Simulation summary

When trigonal Sb2 Sn3 in P-3m1 is calculated with HSE (remark: doubtful: it includes the strain energy of another functional's geometry), the E_f is 0.16 eV/atom.